Simulation summary

[HSE06, as a correction to r²SCAN+rVV10] zinc-blende BeS [F-43m], (110) surface, atoms: as cut: HSE06 ionization potential = 6.13 eV, depth of the HSE06 conduction band minimum below the vacuum level = 2.05 eV